Simulation summary

Q: What does PBE give for a neutral Au vacancy (site 3 of 3) in AgCuAu3Sn3 [Pm] (32-atom cell)?
A: The DOS near E$_F$ (about ±0.4 eV) is 0.441 states/eV per atom.

Task: estimate the PBEsol result for WC [Fm$\bar{3}$m, cubic].
Answer: DOS near E$_F$ (about ±0.4 eV) 0.509 states/eV per atom and ω$_{max}$(Γ) of the simulation cell 533.4 cm⁻¹

Task: estimate the BLYP result for Co-site Pt in CoNi$_3$Si$_4$ [R3, rhombohedral] (1 in 4).
Answer: DOS near E$_F$ (about ±0.4 eV) 0.358 states/eV per atom

Task: estimate the rev-vdW-DF2 result for As-site Sn in Fe$_2$AsI [P4mm, tetragonal] (12.5% Sn).
Answer: DOS near E$_F$ (about ±0.4 eV) 0.702 states/eV per atom, spin polarization ratio near the Fermi energy -7.71 %, total magnetic moment per cell 36.54 Bohr magnetons and maximum spin magnetic moment on a single atom 2.304 Bohr magnetons

Q: What does PBEsol give for Pt2Al3Ga [Pn-3m] (remark: doubtful)?
A: The DOS near E$_F$ (about ±0.4 eV) is 0.338 states/eV per atom.

Q: What does SCAN give for La substituting for Ca in CaIn2 [P63/mmc] (1 in 12)?
A: The DOS near E$_F$ (about ±0.4 eV) is 0.213 states/eV per atom.

Q: What does revPBE give for Ti3Ta5C4 [P3m1]?
A: The DOS near E$_F$ (about ±0.4 eV) is 0.618 states/eV per atom.

Q: What does PBE give for Nb-site Bi in a sheet of NbSe$_2$ (25% Bi) (remark: doubtful)?
A: The DOS near E$_F$ (about ±0.4 eV) is 0.530 states/eV per atom.

Task: estimate the PBE result for Sn-site Fe in SnPtSe$_4$ [P$\bar{3}$m1, trigonal] (1 in 4) (remark: doubtful).
Answer: DOS near E$_F$ (about ±0.4 eV) 0.311 states/eV per atom

Task: estimate the PBE result for Ga-site Zn in LiPtGa$_2$ [Fm$\bar{3}$m, cubic] (1 in 16).
Answer: DOS near E$_F$ (about ±0.4 eV) 0.228 states/eV per atom

Q: What does PBE give for Zr$_3$CN$_2$ [Fmmm, orthorhombic]?
A: The DOS near E$_F$ (about ±0.4 eV) is 0.259 states/eV per atom.

Task: estimate the PBE result for LiGaTe$_2$ [R3m, rhombohedral] (remark: doubtful).
Answer: DOS near E$_F$ (about ±0.4 eV) 0.089 states/eV per atom

Q: What does revPBE+D3(BJ) give for In-site Cd (site 2 of 2) in In$_3$AlSb$_3$As [Pmmm, orthorhombic] (8.33% Cd)?
A: The DOS near E$_F$ (about ±0.4 eV) is 0.490 states/eV per atom.

Task: estimate the PBEsol result for Si substituting for Ga in InGaAsSb [P3m1] (1 in 9).
Answer: DOS near E$_F$ (about ±0.4 eV) 0.184 states/eV per atom

Task: estimate the PBEsol result for a neutral Li interstitial in Ba2Ag2CS [P-6m2] (24-atom cell) (remark: doubtful).
Answer: DOS near E$_F$ (about ±0.4 eV) 0.262 states/eV per atom

Task: estimate the r²SCAN result for Na$_4$Cu$_2$Ti$_2$S$_7$Cl [Pmm2, orthorhombic] (middle pair).
Answer: DOS near E$_F$ (about ±0.4 eV) 0.411 states/eV per atom